With r2SCAN+rVV10, we obtain for the etch reaction CuCl2(s) + NH3(g) → CuCl(NH2)(g) + HCl(g) of CuCl2 in its bulk form (space group C2/m) an overall reaction energy per atom removed of 2.49 eV.
Calculations on the reaction Co* + 2 Cl* + 2 CO(g) → CoCl2(CO)2(g) at the added Co atom (originally bonded to 4 Cl) on (10-14) CoCl2 with one additional CoCl2 unit (surface unit cell of 1.49 nm²) with HSE06-D3(BJ)//r2SCAN+rVV10 (remark: not checked against measurements; another spin state is close in energy) yield an overall reaction energy per atom removed of 0.24 eV.
Calculations on the reaction Al* + 3 F* + N2H4(g) → Al vacancy + AlF3(N2H4)(g) at a top Al atom (originally bonded to 6 F) on α-AlF3(01-12) at its sixfold-coordinated site (surface unit cell of 1.92 nm²) with r2SCAN+rVV10 (remark: not checked against measurements) yield an overall reaction energy per atom removed of 3.84 eV.
Calculations on the etch reaction 1/2 Y2O3(s) + 3 Htfac(g) → Y(tfac)3(g) + 1.5 H2O(g) (tfac = trifluoroacetylacetonate) of bulk Y2O3 (space group Ia-3) with RPBE//r2SCAN+rVV10 (remark: only r2SCAN+rVV10 has a lab check's verdict) yield an overall reaction energy per atom removed of -0.81 eV.
Calculations on the reaction Sc* + 3 F* + HNMe2(g) → Sc vacancy + ScF2(NMe2)(g) + HF(g) at a top Sc atom (originally bonded to 6 F) on ScF3 (100) facet at its site of sixfold coordination (surface unit cell of 1.62 nm²) with HSE06-D3(BJ)//r2SCAN+rVV10 (remark: r2SCAN+rVV10 missed its lab check on which materials etch; includes a rearrangement of the surface; the vacancy's form may be peculiar to r2SCAN+rVV10) yield an overall reaction energy per atom removed of 6.24 eV.
Calculations on the etch reaction SnF4(s) + 4 C2H6(g) → Sn(C2H5)4(g) + 4 HF(g) of SnF4 in its bulk form (space group I4/mmm) with rev-vdW-DF2//r2SCAN+rVV10 (remark: only r2SCAN+rVV10 has a lab check's verdict) yield an overall reaction energy per atom removed of 4.60 eV.
With r2SCAN+rVV10, we obtain for the reaction Zr* + 4 F* + 2 PEt3(g) → Zr vacancy + ZrF4(PEt3)2(g) at a top Zr atom (originally bonded to 6 F; already out on the surface, 6.4 Å from its lattice site) on fluorinated monoclinic ZrO2(-111), with 18.0 F per nm² (in a rebuilt form of the surface, 1.33 nm² cell) (remark: not checked against measurements; the surface has many rebuilt forms, and lower ones may exist; the surface is metastable, as it has a lower form) an overall reaction energy per atom removed of 0.67 eV.
Calculations on the reaction Zr* + 4 F* + 4 C2H6(g) → Zr vacancy + Zr(C2H5)4(g) + 4 HF(g) at a top Zr atom (originally bonded to 6 F) on β-phase ZrF4(-111) (surface unit cell of 1.80 nm²) with ωB97M-V//r2SCAN+rVV10 (remark: r2SCAN+rVV10 missed its lab check on which materials etch) yield an overall reaction energy per atom removed of 12.93 eV.
With r2SCAN+rVV10, we obtain for the reaction Fe* + 2 HCl(g) + PMe3(g) → FeCl2(PMe3)(g) + H2(g) at the added Fe atom (originally bonded to 4 Fe) on Fe(110) with one atom added on the surface (surface unit cell of 1.44 nm²) (remark: not checked against measurements) an overall reaction energy per atom removed of -1.51 eV.
With RPBE//r2SCAN+rVV10, we obtain for the etch reaction Ni(s) + HCOOH(g) → Ni(HCOO)(g) + 0.5 H2(g) of bulk Ni crystal (space group Fm-3m) (remark: only r2SCAN+rVV10 has a lab check's verdict) an overall reaction energy per atom removed of 2.86 eV.
Calculations on the reaction In* + 3 F* + 2 Hdmae(g) → In vacancy + InF(dmae)2(g) + 2 HF(g) (dmae = 2-dimethylaminoethoxide) at a top In atom (originally bonded to 3 O and 3 F) on fluorinated bixbyite In2O3(111), with 3.4 F per nm² (1.78 nm² cell) with RPBE//r2SCAN+rVV10 (remark: r2SCAN+rVV10 missed its lab check on which materials etch) yield an overall reaction energy per atom removed of 3.42 eV.
Calculations on the reaction Zn* + 2 Cl* + 2 H(Me2amd)(g) → Zn vacancy + Zn(Me2amd)2(g) + 2 HCl(g) (Me2amd = N,N'-dimethylacetamidinate) at a top Zn atom (originally bonded to 4 Cl) on δ-phase ZnCl2(100) (surface unit cell of 1.82 nm²) with r2SCAN+rVV10 (remark: this method missed its lab check on which materials etch) yield an overall reaction energy per atom removed of 3.82 eV.
With r2SCAN+rVV10, we obtain for the etch reaction SnO2(s) + 4 iPrOH(g) → Sn(OiPr)4(g) + 2 H2O(g) of SnO2 in its bulk form (space group P42/mnm) an overall reaction energy per atom removed of 1.88 eV.
Calculations on the reaction Mg* + 2 F* + 2 H2O(g) → Mg vacancy + Mg(OH)2(g) + 2 HF(g) at a top Mg atom (originally bonded to 5 F) on MgF2(110) surface (surface unit cell of 1.58 nm²) with r2SCAN+rVV10 (remark: this method missed its lab check on which materials etch) yield an overall reaction energy per atom removed of 7.56 eV.
With RPBE//r2SCAN+rVV10, we obtain for the reaction Sc* + 3 CH3OH(g) → Sc vacancy holding 3 H + Sc(OCH3)3(g) at a top Sc atom (originally bonded to 5 O) on (111)-oriented bixbyite Sc2O3 with a clean surface (surface unit cell of 1.67 nm²) (remark: r2SCAN+rVV10 missed its lab check on which materials etch) an overall reaction energy per atom removed of 0.98 eV.
With r2SCAN+rVV10, we obtain for the reaction Ga* + 3 F* + THF(g) → Ga vacancy + GaF3(THF)(g) at a top Ga atom (originally bonded to 5 F) on GaF3(01-12) at its fivefold site (2.01 nm² cell) (remark: not checked against measurements) an overall reaction energy per atom removed of 3.23 eV.